Simulation summary

Task: estimate the r2SCAN+rVV10 result for a ZrMo2 (100)/Cu3VSe4 (100) stack.
Answer: shortest interatomic distance across the interface 2.54 Å and interface dipole -1.34 eV

Q: What does HSE06 give for BaZnO2 in P3_121, #152?
A: The calculated minimum direct band gap is 3.96 eV and the bandgap calculated with spin–orbit coupling (SOC) is 3.94 eV.

Q: What does r2SCAN+rVV10 give for an InGaP2 (100) [zincblende (110)]/MoSe2 (0001) stack, coincidence cell 2?
A: The work of separation (WoS) is 0.297 J m⁻², the shortest interatomic distance across the interface is 3.34 Å and the interface dipole is 0.100 eV.

Task: estimate the r2SCAN+rVV10 result for Im-3m Ta(110) on Fm-3m LaSe(100).
Answer: work of separation (WoS) 1.97 J m⁻², shortest interatomic distance across the interface 2.72 Å and contact potential difference 2.64 eV

Q: What does r2SCAN+rVV10 with HSE06 band edges give for I4/mmm TiAl3(101) on R-3m B(11-20) (remark: this method failed a lab check: a barrier's change between two metals on one substrate)?
A: The Schottky barrier to the conduction band is 1.50 eV and the Schottky barrier to the valence band is 0.553 eV.

Task: estimate the r2SCAN+rVV10 result for P4/nmm CaHCl(001) on I41/amd TiO2(112).
Answer: work of separation (WoS) 0.745 J m⁻², shortest interatomic distance across the interface 2.44 Å and interface dipole -0.264 eV

Task: estimate the r2SCAN+rVV10 result for a Ta2N (0001)/ZrW2 (111) stack.
Answer: work of separation (WoS) 7.19 J m⁻², shortest interatomic distance across the interface 2.74 Å and contact potential difference -0.191 eV

Task: estimate the r2SCAN+rVV10 with HSE06 band edges result for Pnma Ru2Si(010) on F-43m InAs(110) (remark: this method failed a lab check: a barrier's change between two metals on one substrate).
Answer: Schottky barrier to the conduction band -0.673 eV and Schottky barrier to the valence band 0.963 eV

Q: What does HSE06 with spin–orbit coupling give for the MgxZn1−xO (x = 0.125)–ZnO heterointerface, strained to Mg0.125Zn0.875O (0001) (remark: this method failed a lab check: barrier for holes)?
A: The VBO (Mg0.125Zn0.875O relative to ZnO) is -0.0919 eV.

In the lab, AlAsO4 (P3121) shows a formation enthalpy of -1431.1 kJ/mol (298.15 K).
Q: What does r2SCAN give for α-AlAsO4?
A: The formation energy from the elements is -2.17 eV per atom.

Q: What does r2SCAN+rVV10 with HSE06 band edges give for monolayer PtS2 on NiSi2(110) (remark: this method failed a lab check: a barrier's change between two contacts, against spectra)?
A: The Schottky barrier to the conduction band is 0.895 eV and the Schottky barrier to the valence band is 1.75 eV.

Q: What does r2SCAN+rVV10 with HSE06 band edges give for the NaLuS2 (10-14)/CdCN2 (01-12) heterojunction?
A: The VBO (NaLuS2 relative to CdCN2) is 0.297 eV and the CBO (NaLuS2 relative to CdCN2) is -0.0524 eV.

Task: estimate the r2SCAN result for PtRu/amorphous HfO2 (remark: a learned potential made the glass).
Answer: vacuum work function of the separated metal slab 4.99 eV and unrelaxed W_sep 1.78 J m⁻²

Task: estimate the r2SCAN+rVV10 result for a SrMg (100)/cubic TaN (100) stack, coincidence cell 2.
Answer: work of separation (WoS) 1.77 J m⁻², shortest interatomic distance across the interface 2.08 Å and contact potential difference 0.246 eV

Q: What does r2SCAN+rVV10 give for Pm-3m YMg(100) on Pmna PdP2O6(210)?
A: The shortest interatomic distance across the interface is 2.19 Å and the interface dipole is -3.14 eV.

Q: What does r2SCAN+rVV10 give for P21/m Nb2Se3(10-1) on Pm-3m SrTl(110)?
A: The work of separation (WoS) is 1.14 J m⁻², the shortest interatomic distance across the interface is 2.97 Å and the contact potential difference is 1.61 eV.

Q: What does r2SCAN+rVV10 give for a BeSiN2 (100)/CoO (100) stack?
A: The work of separation (WoS) is 2.26 J m⁻², the shortest interatomic distance across the interface is 1.66 Å and the interface dipole is 1.29 eV.

Task: estimate the r2SCAN+rVV10 result for a Ba2SnO4 (001)/tetragonal BaTiO3 (100) stack.
Answer: work of separation (WoS) 2.80 J m⁻², shortest interatomic distance across the interface 1.97 Å and interface dipole -3.16 eV

Task: estimate the r2SCAN+rVV10 result for a tetragonal GeO2 (100)/GeSb2Te4 (0001) stack.
Answer: work of separation (WoS) 0.268 J m⁻², shortest interatomic distance across the interface 3.10 Å and interface dipole 1.01 eV

Q: What does r2SCAN+rVV10 give for a vertical WSi2N4/ZrSSe heterostructure of monolayers?
A: The interlayer binding energy is 16.7 meV/Å², the interlayer distance is 3.35 Å and the interface dipole is -0.145 eV.

Q: What does r2SCAN+rVV10 give for a Nb3Ge (111)/hexagonal Si3N4 (0001) stack?
A: The shortest interatomic distance across the interface is 1.97 Å and the interface dipole is -1.48 eV.

Q: What does r2SCAN+rVV10 with HSE06 band edges give for Fm-3m Au(111) on Fm-3m CaO(100) (remark: this method failed a lab check: a barrier's change between two metals on one substrate)?
A: The Schottky barrier to the conduction band is 3.86 eV and the Schottky barrier to the valence band is 1.45 eV.

Q: What does r2SCAN+rVV10 give for a Cr3C (010)/hexagonal CdSe (10-10) stack (remark: this method failed a lab check: work of separation)?
A: The work of separation (WoS) is 2.27 J m⁻².

Task: estimate the r2SCAN+rVV10 result for a ZrH2 (101)/Co2AlSi2 (0001) stack.
Answer: work of separation (WoS) 2.39 J m⁻², shortest interatomic distance across the interface 2.43 Å and contact potential difference -1.26 eV